When a Ta_{Ga} center in gallium(III) arsenide (GaAs) (charge 0, spin 1, about Td symmetry, nucleus: As with 4 Ga at 2.45 to 2.46 Å, 6.2 Å from the atom with the most spin, mean of 12 alike) is calculated with DD-PBE0 on HSE06 geometries, the arsenic-75 quadrupolar coupling constant CQ is -1.87 MHz and the net spin within the atom's Voronoi cell is 0.004 electrons.